* tetragonal PdBeS2 in #131, temperature: 300: Boltzmann equation in PET-MAD, on a structure that the potential relaxed and DFT didn't mean lattice thermal conductivity at 300 K by the Boltzmann equation in a learned potential 45.34 W/(m K), lattice thermal conductivity in its best direction at 300 K by the Boltzmann equation in a learned potential 55.58 W/(m K), lattice thermal conductivity in its worst direction at 300 K by the Boltzmann equation in a learned potential 24.86 W/(m K), ratio of the best direction's lattice thermal conductivity to the worst's at 300 K by the Boltzmann equation in a learned potential 2.24, mean lattice thermal conductivity with one isotope of each element at 300 K by the Boltzmann equation in a learned potential 50.38 W/(m K), mean width of the phonons, as a share of their frequency, at 300 K by the Boltzmann equation in a learned potential 0.5 %
* trigonal GaLaGeI in #164, temperature: 300: Boltzmann equation in PET-MAD, on a structure that the potential relaxed and DFT didn't mean lattice thermal conductivity at 300 K by the Boltzmann equation in a learned potential 3.48 W/(m K), lattice thermal conductivity in its best direction at 300 K by the Boltzmann equation in a learned potential 5.14 W/(m K), lattice thermal conductivity in its worst direction at 300 K by the Boltzmann equation in a learned potential 0.16 W/(m K), ratio of the best direction's lattice thermal conductivity to the worst's at 300 K by the Boltzmann equation in a learned potential 31.42, mean lattice thermal conductivity with one isotope of each element at 300 K by the Boltzmann equation in a learned potential 3.50 W/(m K), mean width of the phonons, as a share of their frequency, at 300 K by the Boltzmann equation in a learned potential 1.3 %